| Crystal | Theory | Remark | Hopping barrier on the upper terrace [eV] | Hopping barrier along the step's foot [eV] | Barrier for descending the step by a hop, from its upper edge [eV] | Ehrlich-Schwoebel barrier by a hop (descent saddle less terrace saddle) [eV] | Barrier for descending the step by exchange, from its upper edge [eV] | Ehrlich-Schwoebel barrier by exchange (descent saddle less terrace saddle) [eV] |
|---|---|---|---|---|---|---|---|---|
| lone Ir adatom at a square-microfaceted A step on Os(0001) | PBEsol | the same calculation in r2SCAN+rVV10 missed its lab check on barriers | 0.798 | 1.506 | 0.768 | -0.325 | 1.056 | -0.038 |